With DFT (r2SCAN), we obtain for EuAl4 (I4/mmm) a calculated E_gap of 0.00 eV.